NaRhF₆ (space group R3̄)
functional: HSE06 hybrid DFT
largest spin moment on one atom: 1.187 μB